bare monoclinic HfO2(-111), one impact of a neutral 25 eV Xe atom, incident along the normal, on a line that passes 0.80 Å from O 1.2 Å below the top and 1.59 Å from Hf 1.2 Å below the top, slab at 0 K, at the moment of the greatest force on the projectile by RPBE on r²SCAN geometries (remark: not checked against measurements; one trajectory, not a mean) → potential energy (relative to the slab at rest and the projectile far away) 13.04 eV
Si0.5Ge0.5(100)-(2×1):Cl surface with one Cl bonded to each dimer atom, one impact of a neutral 25 eV H atom, incident along the normal, aimed at a point 0.1 Å from the highest Si atom, on a line that passes 0.64 Å from Cl 1.9 Å above the top and 0.10 Å from Si at the top, slab at 0 K, at the moment of the greatest force on the projectile by r²SCAN+rVV10 on r²SCAN geometries (remark: not checked against measurements; one trajectory, not a mean) → potential energy (relative to the slab at rest and the projectile far away) 9.15 eV